Relaxed structures from a DFT study of a Si vacancy near the interface of HfO2/SiO2 on Si(110)

They can include metastable forms and reference structures, such as a clean host or a free molecule. Learned potentials proposed many of the starting structures, and made any amorphous part.

A periodic cell (H4Hf34O130Si121, charge -1, net moment 1 μB), relaxed in r2SCAN:
289
Lattice="10.8885 0 0 0 11.549 0 -0.6497 0.8591 35.8661" pbc="T T T"
Si 2.598 6.021 0.01
Si 6.734 8.125 0.232
Si 6.815 4.074 0.344
Si 8.015 6.134 0.266
Si 1.228 8.036 0.271
Si 2.535 10.044 0.261
Si 7.909 10.198 0.344
H 10.839 4.391 0.45
Si 1.232 0.443 0.598
Si 6.537 0.551 0.559
Si 8.202 2.202 0.602
Si 2.553 2.405 0.641
Si 1.3 4.434 1.068
Si 4.059 6.045 1.9
Si 10.615 8.048 2.147
Si 9.321 6.055 2.224
Si 5.358 7.996 2.163
Si 3.934 9.883 2.196
Si 5.429 4.138 2.284
Si 9.306 10.015 2.257
Si 5.248 0.272 2.44
Si 10.698 0.399 2.445
Si 9.641 2.518 2.442
Si 4.01 2.256 2.452
Si 1.959 5.754 3.027
Si 1.141 7.858 3.977
Si 2.556 9.784 4.119
Si 8.103 2.167 4.19
Si 8.056 5.999 4.184
Si 6.621 7.874 4.161
Si 8.007 9.807 4.216
Si 1.271 0.25 4.252
Si 6.723 0.228 4.269
Si 6.712 4.077 4.258
Si 2.682 2.201 4.377
Si 1.994 4.414 4.901
Si 5.129 7.676 6.001
Si 10.775 0.18 6.133
Si 9.48 2.157 6.126
Si 9.424 5.965 6.107
Si -0.059 7.838 6.052
Si 3.927 9.703 6.071
Si 9.433 9.77 6.106
Si 4.056 1.982 6.238
Si 5.37 3.93 6.195
Si -0.008 4.109 6.206
Si 3.764 5.627 6.191
Si 5.354 11.6 6.165
Si 6.561 7.768 7.942
Si 8.037 5.924 8.016
Si 1.276 7.829 8.025
Si 8.003 9.684 8.014
Si 2.617 9.759 8.043
Si 1.263 11.685 8.02
Si 2.618 2.068 8.104
Si 8.096 2.069 8.073
Si 6.721 3.974 8.093
Si 6.723 11.667 8.06
Si 1.227 3.985 8.223
Si 2.606 5.875 8.209
Si 9.44 5.938 9.904
Si -0.095 7.847 9.944
Si 5.289 7.823 9.939
Si -0.169 11.642 9.853
Si 9.434 2.038 10.023
Si 3.943 2.072 10.044
Si 5.361 3.964 10.027
Si 9.367 9.72 9.951
Si 3.954 9.769 10.009
Si 5.332 11.69 9.971
Si -0.157 3.996 10.116
Si 3.971 5.872 10.116
Si 1.144 11.665 11.743
Si 6.894 3.961 11.833
Si 8.12 5.945 11.805
Si 6.733 7.825 11.777
Si 2.397 2.104 11.862
Si 1.278 7.813 11.869
Si 8.069 9.761 11.936
Si 6.699 11.704 11.872
Si 8.139 1.989 11.99
Si 2.575 5.884 12.043
Si 2.559 9.788 11.956
Si 1.059 4.009 12.155
Si 5.174 0.381 13.618
Si 3.852 2.286 13.615
Si 5.402 4.041 13.551
Si 5.409 7.956 13.676
Si 4.117 9.868 13.747
Si -0.102 11.661 13.701
Si 4.1 5.954 13.837
Si 9.319 5.953 13.808
Si -0.04 7.745 13.785
Si 9.518 9.642 13.84
Si 9.252 1.849 14.117
Si 10.475 3.943 14.162
O 1.266 11.803 14.678
H 5.873 0.647 14.879
H 8.331 6.173 14.903
O 6.387 8.293 14.96
O 3.308 2.728 15.153
O 5.663 3.886 15.227
O 0.867 7.779 15.2
O 3.547 5.429 15.339
O 8.783 9.308 15.294
O 8.257 1.439 15.406
O 3.864 9.659 15.382
O 0.275 4.191 15.679
Si 4.137 3.973 15.864
Si 7.299 9.192 15.931
O 6.858 10.747 16.132
Si 1.269 11.505 16.251
O 0.437 10.126 16.425
Si 7.619 0.555 16.626
Si 0.936 8.593 16.584
Si 3.458 9.879 16.905
O 2.712 11.322 16.947
O 0.519 1.132 17.006
Si -0.122 4.473 17.205
O 2.428 8.652 17.22
O 9.413 5.365 17.361
O 7.208 8.452 17.354
O 6.533 1.387 17.53
O 4.076 3.867 17.457
O 8.794 11.633 17.648
O -0.042 7.981 17.691
O 1.068 5.224 18.016
O 10.413 3.142 18.052
O 4.547 9.898 18.109
Si 0.478 1.902 18.401
O 7.051 5.859 18.647
Si 8.643 5.736 18.71
O 1.935 2.295 19.016
Si 6.507 1.781 19.111
O 8.981 7.311 19.173
Hf 6.849 7.918 19.179
Si 10.482 7.979 19.243
O 7.302 3.147 19.346
Hf 3.648 3.695 19.358
Hf 9.12 11.113 19.497
O -0.106 0.985 19.642
Si 1.252 5.524 19.619
O 4.768 7.886 19.671
Si 4.225 9.464 19.66
O 5 2.036 19.762
O 2.838 5.566 19.857
O 7.71 9.603 19.887
O 7.255 0.593 19.977
O 0.582 6.961 20.011
O 10.38 9.424 19.971
O 8.998 4.968 20.095
O 2.729 9.793 20.123
O 0.582 4.343 20.494
O 5.018 4.761 20.513
Hf 6.995 4.537 20.727
O 5.223 10.103 20.76
O 6.696 6.703 21.014
Hf 1.607 1.457 21.074
O 2.99 2.948 21.151
Hf 4.478 6.623 21.42
O 9.033 11.281 21.536
Hf 6.904 10.755 21.611
O 3.171 12.022 21.793
Hf 10.091 4.646 21.928
Hf 4.582 2.101 21.998
O 3.076 7.954 22.013
O 0.719 11.191 21.991
O 6.386 3.046 22.06
O 9.539 7.434 22.09
Hf 2.483 9.989 22.136
Hf 9.988 9.42 22.229
O 8.068 5.012 22.538
O 7.792 9.203 22.603
O 5.645 11.996 22.627
O 9.436 2.86 22.681
O 1.002 2.157 22.826
O 3.383 5.568 22.805
Hf 7.723 7.119 22.807
O 0.938 8.775 22.942
O 0.507 5.537 23.001
O 5.593 7.402 23.1
Hf 10.128 0.869 23.221
Hf 1.769 6.973 23.452
O 3.733 2.891 23.735
Hf 7.571 2.904 23.747
O 3.77 10.015 23.758
O 8.217 0.963 23.88
O 9.788 10.481 23.89
O 5.953 4.689 24.436
Hf 3.987 4.834 24.549
Hf 4.866 8.488 24.625
O 6.276 10.122 24.612
Hf 4.96 11.671 24.579
Hf 1.887 2.296 24.747
O 8.312 6.744 24.748
O 6.025 1.881 24.771
O 3.313 7.128 24.833
O 0.16 1.146 25.005
O 3.114 0.762 25.255
O 2.051 4.279 25.276
O 0.667 6.814 25.353
Hf 8.265 10.531 25.39
O 7.93 3.521 25.646
Hf 7.121 5.453 26.004
O 5.835 7.085 25.998
O 9.726 9.228 26.007
Hf 9.78 7.345 26.114
O 8.831 12.026 26.478
O 4.502 9.252 26.605
O 5.284 11.824 26.637
Hf 6.398 2.359 26.725
O 3.853 5.428 26.66
Hf 1.715 5.689 26.816
O 1.565 2.045 26.875
O 7.355 9.784 27.031
Hf -0.142 12.07 27.039
O 4.351 2.583 27.158
O 8.547 6.145 27.316
Hf 3.23 0.793 27.402
O 6.179 4.297 27.381
O 1.694 10.847 27.364
O 0.111 4.659 27.544
Hf 4.435 7.349 27.47
O 2.425 7.568 27.62
Hf 5.745 10.203 27.927
O -0.137 7.395 27.967
Hf 1.069 9.058 28.249
Hf 4.363 4.176 28.438
O -0.474 1.76 28.469
O 6.716 1.762 28.549
O 2.425 4.556 28.482
O 10.321 10.457 28.456
Hf 0.997 3.043 28.693
O 5.372 8.499 28.936
Hf 9.72 5.662 28.966
O 4.87 6.058 29.031
O 4.271 11.431 28.993
O 2.601 1.826 29.232
O 7.909 11.319 29.519
O 8.194 4.623 29.722
Si 9.367 10.635 29.767
Si 7.232 1.189 29.953
O 0.137 4.351 30.097
O 1.657 9.058 30.065
O 8.988 9.167 30.222
O 4.601 3.293 30.352
Hf 4.057 1.135 30.574
O 8.291 2.187 30.624
O 9.686 6.772 30.591
Hf 5.311 7.21 30.652
O 10.206 11.476 30.849
O 5.98 0.906 30.924
Si 8.111 3.741 31.071
O 7.167 7.497 31.139
Si 8.724 7.911 31.186
O 3.903 8.381 31.309
O 0.367 2.296 31.537
Si 2.313 8.503 31.463
Si 0.005 3.884 31.666
O 4.765 5.602 31.708
Si 5.116 4.052 31.756
O 1.642 7.064 31.782
O 6.722 3.89 31.875
Si -0.324 0.903 32.074
O 9.347 4.085 32.085
O 3.218 11.777 32.074
O 1.079 4.647 32.594
O 9.084 8.394 32.679
O 1.989 9.493 32.687
O 9.245 1.222 32.937
O 4.334 3.187 32.896
O 0.767 11.738 32.997
Si 1.228 6.203 33.088
Si 2.21 11.039 33.112
O -0.237 6.554 33.651
Si 9.621 7.732 34.041
O 2.297 6.502 34.275
Si 9.03 1.297 34.538
Si 4.29 3.24 34.539
O 2.685 11.075 34.662
O 8.407 7.055 34.849
O 5.137 4.568 34.946
O -0.49 8.886 34.86
H 5.146 8.979 34.931
O 8.219 2.626 34.981
O 8.285 11.466 34.963
O -0.378 1.432 35.141
O 4.956 1.874 35.11
O 2.761 3.364 35.068

A periodic cell (H4Hf34O130Si121, charge -1, net moment 1 μB), relaxed in r2SCAN:
289
Lattice="10.8885 0 0 0 11.549 0 -0.6497 0.8591 35.8661" pbc="T T T"
Si 2.607 6.035 -0.001
H 0.051 4.115 0.106
Si 8.169 6.086 0.344
Si 1.226 8.028 0.281
Si 6.87 8.08 0.264
Si 2.583 9.986 0.251
Si 7.971 10.184 0.338
Si 6.88 4.075 0.455
Si 1.315 0.386 0.607
Si 6.645 0.54 0.65
Si 2.652 2.327 0.595
Si 8.333 2.238 0.74
Si 1.345 4.308 0.827
Si 4.167 6.049 1.789
Si 5.436 7.977 2.151
Si 10.678 8.155 2.213
Si 3.958 9.813 2.196
Si 5.396 4.106 2.325
Si 9.481 6.138 2.327
Si 9.298 10.017 2.272
Si 5.23 0.238 2.447
Si 10.809 0.224 2.482
Si 3.977 2.211 2.475
Si 9.71 2.255 2.749
Si 0.792 5.381 2.882
Si 1.174 7.603 4.021
Si 0.58 3.446 4.096
Si 8.055 5.997 4.206
Si 6.635 7.873 4.19
Si 2.615 9.523 4.154
Si 8.002 9.797 4.236
Si 6.65 0.172 4.3
Si 2.473 2.018 4.28
Si 7.99 2.103 4.346
Si 6.684 4.084 4.284
Si 1.301 11.497 4.303
Si 3.706 5.92 5.891
Si 5.202 4.1 6.127
Si -0.094 7.739 6.062
Si 5.225 7.732 6.09
Si 3.95 9.7 6.109
Si 9.402 9.684 6.132
Si 5.222 0.148 6.152
Si 3.901 2.119 6.155
Si 10.62 3.894 6.241
Si 9.356 5.885 6.152
Si 10.731 11.628 6.153
Si 9.291 1.98 6.299
Si 6.589 3.969 8.037
Si 2.626 5.878 8.006
Si 7.966 5.89 8.045
Si 1.241 7.791 8.018
Si 6.586 7.789 8.004
Si 2.576 9.727 8.042
Si 7.964 9.7 8.038
Si 1.229 11.656 8.025
Si 2.558 2.058 8.079
Si 1.214 3.985 8.099
Si 6.579 11.635 8.076
Si 7.913 2.014 8.175
Si 9.396 5.918 9.902
Si -0.15 7.838 9.924
Si 5.23 7.794 9.94
Si 10.68 11.652 9.854
Si 9.384 2.045 10.024
Si 3.883 2.061 10.026
Si -0.175 3.997 10.035
Si 5.292 3.958 10.005
Si 3.883 5.847 10.023
Si 3.884 9.73 10.028
Si 9.335 9.736 9.955
Si 5.236 11.654 9.997
Si 1.102 11.664 11.741
Si 6.838 3.953 11.807
Si 8.076 5.928 11.801
Si 6.682 7.805 11.771
Si 2.351 2.1 11.851
Si 1.213 7.792 11.856
Si 8.017 9.75 11.926
Si 6.655 11.698 11.865
Si 8.095 1.991 11.991
Si 2.528 5.873 11.986
Si 2.488 9.766 11.96
Si 1.011 4.004 12.107
Si 5.354 4.037 13.529
Si 5.127 0.37 13.61
Si 3.81 2.279 13.602
Si 5.362 7.944 13.669
Si 4.067 9.856 13.73
Si -0.148 11.657 13.693
Si 4.044 5.945 13.801
Si 9.266 5.943 13.809
Si -0.092 7.732 13.776
Si 9.473 9.634 13.826
Si 9.211 1.848 14.11
Si 10.437 3.94 14.141
O 1.222 11.801 14.669
H 5.809 0.62 14.884
H 8.278 6.153 14.907
O 6.332 8.291 14.959
O 3.269 2.717 15.143
O 5.618 3.892 15.207
O 0.827 7.78 15.185
O 3.487 5.419 15.305
O 8.74 9.297 15.282
O 8.22 1.438 15.402
O 3.825 9.653 15.368
O 0.25 4.19 15.657
Si 4.091 3.973 15.841
Si 7.258 9.186 15.921
O 6.828 10.742 16.133
Si 1.236 11.503 16.241
O 0.403 10.127 16.42
Si 7.591 0.549 16.619
Si 0.902 8.592 16.568
Si 3.424 9.874 16.891
O 2.681 11.318 16.935
O 0.496 1.134 17.003
Si -0.132 4.477 17.186
O 2.392 8.649 17.21
O 7.18 8.444 17.345
O 4.041 3.876 17.439
O 9.404 5.37 17.353
O 6.51 1.385 17.526
O 8.772 11.633 17.64
O -0.075 7.98 17.676
O 10.408 3.152 18.045
O 1.06 5.23 17.996
O 4.517 9.893 18.093
Si 0.469 1.909 18.393
O 7.043 5.857 18.645
Si 8.636 5.737 18.703
O 1.928 2.297 19.008
Si 6.499 1.785 19.102
O 8.968 7.311 19.173
Hf 6.842 7.919 19.171
Si 10.469 7.983 19.231
O 7.294 3.151 19.335
Hf 3.64 3.701 19.343
Hf 9.115 11.121 19.486
O -0.114 0.994 19.637
Si 1.247 5.532 19.599
Si 4.211 9.467 19.646
O 4.761 7.89 19.667
O 4.993 2.042 19.755
O 2.833 5.572 19.841
O 7.701 9.61 19.87
O 7.25 0.601 19.971
O 0.577 6.969 19.992
O 10.37 9.428 19.96
O 8.993 4.968 20.088
O 2.717 9.791 20.12
O 0.579 4.354 20.48
O 5.013 4.762 20.504
Hf 6.991 4.539 20.719
O 5.211 10.115 20.74
O 6.689 6.702 21.011
Hf 1.605 1.46 21.065
O 2.985 2.952 21.142
Hf 4.479 6.626 21.41
O 9.025 11.286 21.529
Hf 6.898 10.753 21.591
O 3.171 12.026 21.781
Hf 10.093 4.656 21.918
Hf 4.582 2.104 21.979
O 3.079 7.959 22.012
O 0.716 11.195 21.985
O 6.388 3.051 22.055
O 9.54 7.434 22.08
Hf 2.483 9.993 22.131
Hf 9.984 9.423 22.216
O 8.071 5.015 22.535
O 7.787 9.199 22.577
O 5.653 12.004 22.618
O 9.442 2.865 22.668
O 1.008 2.158 22.823
O 3.39 5.572 22.799
Hf 7.724 7.122 22.8
O 0.937 8.779 22.936
O 0.513 5.544 22.993
O 5.595 7.408 23.094
Hf 10.131 0.873 23.216
Hf 1.775 6.979 23.446
O 3.745 2.895 23.723
Hf 7.579 2.919 23.738
O 3.781 10.025 23.75
O 8.233 0.98 23.898
O 9.777 10.48 23.879
O 5.973 4.702 24.43
Hf 4.005 4.835 24.537
Hf 4.873 8.497 24.614
O 6.291 10.131 24.609
Hf 4.978 11.682 24.57
Hf 1.898 2.298 24.736
O 8.324 6.775 24.745
O 6.039 1.895 24.77
O 3.32 7.134 24.83
O 0.173 1.141 25.001
O 3.132 0.772 25.249
O 2.066 4.284 25.262
O 0.671 6.826 25.351
Hf 8.281 10.554 25.396
O 7.948 3.537 25.638
Hf 7.142 5.469 26
O 5.85 7.096 25.991
O 9.763 9.271 26.025
Hf 9.793 7.381 26.111
O 8.84 12.046 26.493
O 3.876 5.429 26.647
O 4.509 9.259 26.595
O 5.302 11.832 26.631
Hf 6.428 2.371 26.721
Hf 1.739 5.695 26.795
O 1.583 2.057 26.869
O 7.372 9.787 27.03
Hf -0.127 12.082 27.042
O 4.379 2.591 27.153
O 8.572 6.165 27.307
Hf 3.253 0.809 27.394
O 6.202 4.31 27.378
O 1.713 10.863 27.354
O 0.136 4.676 27.538
Hf 4.447 7.352 27.459
O 2.436 7.572 27.606
Hf 5.752 10.206 27.913
O -0.13 7.428 27.969
Hf 1.093 9.077 28.236
Hf 4.385 4.182 28.434
O -0.449 1.777 28.472
O 6.746 1.779 28.55
O 2.451 4.568 28.466
O 10.356 10.482 28.485
Hf 1.024 3.059 28.687
O 5.375 8.506 28.926
Hf 9.759 5.693 28.954
O 4.879 6.067 29.027
O 4.295 11.444 28.988
O 2.635 1.849 29.225
O 7.947 11.336 29.53
O 8.249 4.626 29.693
Si 9.405 10.663 29.796
Si 7.266 1.205 29.953
O 1.712 9.081 30.043
O 0.188 4.386 30.089
O 9.045 9.2 30.277
O 4.632 3.308 30.361
Hf 4.091 1.147 30.566
O 8.326 2.201 30.63
O 9.713 6.788 30.596
Hf 5.328 7.225 30.641
O 6.012 0.924 30.923
O 10.225 11.518 30.884
Si 8.166 3.764 31.051
O 7.188 7.509 31.092
Si 8.743 7.918 31.193
O 3.953 8.426 31.322
Si 2.359 8.534 31.444
O 0.416 2.33 31.534
Si 0.057 3.921 31.656
O 4.791 5.617 31.712
O 6.781 3.942 31.85
Si 5.173 4.073 31.751
O 1.712 7.079 31.751
Si -0.286 0.953 32.095
O 9.398 4.117 32.07
O 3.251 11.795 32.073
O 1.137 4.673 32.589
O 9.038 8.363 32.715
O 1.992 9.518 32.661
O 4.463 3.193 32.923
O 9.3 1.314 32.976
O 0.808 11.78 33.013
Si 1.296 6.234 33.063
Si 2.24 11.055 33.105
O -0.17 6.597 33.61
Si 9.645 7.709 34.048
O 2.352 6.547 34.261
Si 9.093 1.33 34.579
Si 4.456 3.232 34.561
O 2.73 11.054 34.654
O 8.495 6.945 34.88
H 5.326 8.834 34.935
O -0.516 8.88 34.889
O 5.293 4.561 34.991
O 8.318 11.503 34.954
O 5.173 1.899 35.146
O 8.336 2.664 35.12
O 2.916 3.294 35.066
O -0.313 1.397 35.172

A periodic cell (H4Hf34O130Si121, charge +2), relaxed in HSE06:
289
Lattice="10.8885 0 0 0 11.549 0 -0.6497 0.8591 35.8661" pbc="T T T"
Si 2.494 5.897 0.02
Si 2.572 9.93 0.199
Si 8.108 6.039 0.321
Si 1.246 7.958 0.275
Si 6.814 8.034 0.254
Si 6.829 4.023 0.371
Si 7.977 10.12 0.38
Si 2.647 2.185 0.492
Si 1.271 0.292 0.566
Si 6.582 0.471 0.598
Si 8.229 2.14 0.608
Si 1.227 4.029 0.633
Si 4.357 5.982 1.606
Si 5.389 8.004 2.178
Si 3.892 9.844 2.192
Si 5.413 4.037 2.326
Si 9.419 6.003 2.332
Si 10.773 7.942 2.253
Si 9.373 9.921 2.325
Si 5.217 0.237 2.437
Si 3.939 2.198 2.422
Si 10.813 0.247 2.471
Si 9.605 2.262 2.513
Si 0.088 4.237 2.646
Si 8.042 6.012 4.232
Si 6.609 7.874 4.191
Si 7.996 9.8 4.236
Si 2.616 9.869 4.205
Si 6.681 0.209 4.262
Si 1.25 0.277 4.338
Si 8.047 2.15 4.275
Si 2.6 2.241 4.344
Si 6.698 4.092 4.28
Si 0.97 8.231 4.274
Si 1.516 4.349 4.61
Si 3.623 5.749 6.015
Si 5.095 7.73 6.005
Si 5.241 4.015 6.135
Si 3.933 9.769 6.148
Si 10.727 0.203 6.189
Si 3.962 2.059 6.214
Si 9.392 2.154 6.207
Si 9.344 5.97 6.183
Si 10.705 7.88 6.244
Si 9.336 9.84 6.167
Si 5.316 11.685 6.167
Si 10.768 4.092 6.296
Si 6.493 7.808 7.97
Si 2.563 2.103 8.111
Si 7.985 2.122 8.111
Si 6.594 4.04 8.073
Si 2.521 5.908 8.111
Si 7.946 5.961 8.063
Si 1.228 7.887 8.118
Si 7.909 9.735 8.059
Si 2.574 9.806 8.082
Si 1.213 11.722 8.062
Si 6.635 11.729 8.086
Si 1.17 4.006 8.245
Si 9.378 5.973 9.925
Si 5.213 7.857 9.945
Si 10.641 11.689 9.865
Si 9.36 2.093 10.038
Si 5.28 3.998 10.02
Si -0.174 7.891 9.996
Si 3.891 9.805 10.048
Si 9.294 9.767 9.976
Si 5.255 11.726 9.997
Si 3.873 2.106 10.053
Si 10.673 4.038 10.134
Si 3.897 5.903 10.051
Si 1.071 11.703 11.749
Si 6.834 3.995 11.808
Si 8.055 5.975 11.813
Si 6.673 7.853 11.768
Si 2.321 2.139 11.855
Si 1.216 7.843 11.89
Si 6.639 11.737 11.877
Si 8.071 2.024 11.998
Si 2.511 5.914 11.995
Si 2.483 9.824 11.972
Si 8.002 9.793 11.951
Si 0.994 4.048 12.163
Si 5.334 4.077 13.517
Si 5.109 0.415 13.614
Si 3.795 2.323 13.595
Si 5.353 7.991 13.668
Si 4.065 9.901 13.749
Si -0.167 11.698 13.707
Si 4.05 5.989 13.799
Si 9.247 5.976 13.816
Si -0.104 7.756 13.8
Si 9.472 9.666 13.851
Si 9.189 1.88 14.127
Si 10.406 3.972 14.17
O 1.208 11.865 14.644
H 5.826 0.675 14.861
H 8.247 6.191 14.896
O 6.351 8.33 14.915
O 3.254 2.775 15.108
O 5.599 3.929 15.172
O 0.815 7.764 15.182
O 3.487 5.458 15.275
O 8.728 9.31 15.272
O 8.203 1.461 15.388
O 3.835 9.653 15.361
O 0.222 4.215 15.651
Si 4.081 4.013 15.842
Si 7.246 9.215 15.929
O 6.827 10.778 16.079
Si 1.239 11.52 16.218
O 0.423 10.129 16.313
Si 7.594 0.563 16.63
Si 0.898 8.603 16.559
Si 3.42 9.883 16.892
O 2.688 11.329 16.882
O 0.493 1.122 16.998
Si -0.155 4.485 17.196
O 2.387 8.661 17.18
O 9.376 5.362 17.338
O 7.145 8.47 17.331
O 4.029 3.9 17.419
O 6.515 1.397 17.517
O 8.777 11.627 17.613
O -0.092 8.034 17.663
O 10.406 3.14 18.013
O 1.034 5.249 17.976
O 4.5 9.906 18.087
Si 0.47 1.908 18.389
O 7.034 5.88 18.623
Si 8.62 5.743 18.696
O 1.924 2.295 18.992
Si 6.504 1.796 19.101
O 8.966 7.317 19.143
Hf 6.838 7.925 19.18
Si 10.459 7.996 19.224
O 7.289 3.164 19.32
Hf 3.64 3.71 19.349
Hf 9.109 11.125 19.484
O -0.116 0.994 19.621
Si 1.234 5.541 19.582
O 4.999 2.048 19.741
O 4.761 7.903 19.657
Si 4.215 9.478 19.651
O 2.819 5.564 19.807
O 7.707 9.618 19.856
O 7.259 0.609 19.953
O 0.58 6.985 19.959
O 10.363 9.435 19.953
O 8.979 4.975 20.072
O 2.727 9.802 20.126
O 0.558 4.372 20.457
O 5.006 4.776 20.497
Hf 6.983 4.542 20.714
O 5.234 10.122 20.718
O 6.691 6.716 20.997
Hf 1.606 1.441 21.058
O 2.989 2.936 21.116
Hf 4.482 6.64 21.414
O 9.027 11.282 21.516
Hf 6.909 10.757 21.589
O 3.169 12.023 21.795
Hf 10.087 4.655 21.914
Hf 4.585 2.095 21.968
O 6.385 3.054 22.049
O 3.087 7.965 22.019
O 0.714 11.191 21.975
O 9.54 7.443 22.081
Hf 2.48 9.989 22.141
Hf 9.988 9.427 22.219
O 8.069 5.025 22.508
O 7.785 9.201 22.572
O 5.656 12.002 22.615
O 9.438 2.874 22.686
O 1.004 2.152 22.801
O 3.391 5.574 22.78
Hf 7.731 7.119 22.797
O 0.941 8.776 22.934
O 0.51 5.545 22.978
O 5.601 7.386 23.091
Hf 10.129 0.875 23.224
Hf 1.774 6.971 23.441
O 3.752 2.893 23.702
Hf 7.571 2.898 23.739
O 3.782 10.01 23.756
O 8.227 0.97 23.878
O 9.78 10.485 23.878
O 5.979 4.682 24.44
Hf 4.013 4.836 24.514
Hf 4.875 8.479 24.609
O 6.281 10.113 24.619
Hf 4.968 11.666 24.559
Hf 1.905 2.297 24.708
O 8.33 6.734 24.744
O 6.046 1.867 24.794
O 3.326 7.096 24.828
O 0.191 1.147 24.993
O 3.13 0.778 25.234
O 2.091 4.277 25.253
O 0.682 6.81 25.353
Hf 8.276 10.535 25.397
O 7.948 3.514 25.638
Hf 7.148 5.441 25.996
O 5.86 7.077 25.992
O 9.714 9.223 26.002
Hf 9.794 7.343 26.105
O 8.88 12.022 26.469
O 3.898 5.407 26.647
O 4.502 9.216 26.587
O 5.247 11.795 26.621
Hf 6.45 2.343 26.73
Hf 1.76 5.685 26.778
O 1.6 2.05 26.855
Hf -0.108 12.067 27.028
O 7.364 9.838 27.065
O 4.411 2.555 27.195
O 8.585 6.139 27.314
O 1.725 10.836 27.346
Hf 3.25 0.797 27.374
O 6.23 4.272 27.395
O 0.145 4.683 27.547
Hf 4.46 7.329 27.452
O 2.445 7.544 27.602
Hf 5.715 10.199 27.89
O -0.131 7.425 27.979
Hf 1.12 9.051 28.239
Hf 4.395 4.184 28.403
O 6.819 1.629 28.511
O -0.416 1.753 28.469
O 2.458 4.566 28.458
O -0.493 10.46 28.49
Hf 1.043 3.051 28.644
Hf 9.777 5.683 28.945
O 5.345 8.501 28.934
O 4.908 6.057 29.03
O 4.281 11.427 28.99
O 2.637 1.843 29.233
O 8.266 4.624 29.709
O 8.045 11.293 29.674
Si 9.511 10.647 29.838
Si 7.308 1.156 29.958
O 0.192 4.324 30.105
O 1.762 9.026 30.052
O 4.668 3.297 30.331
O 9.229 9.185 30.37
Hf 4.103 1.138 30.535
O 8.333 2.191 30.634
O 9.733 6.735 30.642
Hf 5.365 7.233 30.616
O 6.023 0.913 30.9
O -0.487 11.489 30.892
Si 8.178 3.748 31.046
O 7.222 7.567 31.066
Si 8.788 7.897 31.198
O 3.99 8.391 31.385
Si 2.402 8.521 31.453
O 0.447 2.314 31.662
Si 0.05 3.89 31.664
Si 5.206 4.066 31.698
O 4.835 5.608 31.711
O 1.747 7.083 31.837
O 6.802 3.924 31.865
Si -0.221 0.909 32.126
O 9.397 4.081 32.095
O 3.273 11.815 32.1
O 1.102 4.669 32.622
O 2.014 9.52 32.664
O 9.024 8.301 32.762
O 4.481 3.156 32.864
O 9.297 1.166 32.957
Si 1.306 6.203 33.087
Si 2.278 11.048 33.096
O 0.841 11.776 33.13
O -0.104 6.629 33.746
Si 9.627 7.677 34.081
O 2.35 6.411 34.35
Si 9.013 1.242 34.521
Si 4.439 3.123 34.468
O 2.775 10.985 34.671
O 8.486 6.89 34.924
H 5.277 8.844 34.922
O 8.196 2.571 34.998
O 2.908 3.121 34.993
O 5.189 4.479 34.994
O -0.61 8.839 35.021
O 8.251 11.42 34.965
O 5.156 1.792 35.078
O -0.459 1.37 35.251
H -0.504 4.732 35.488
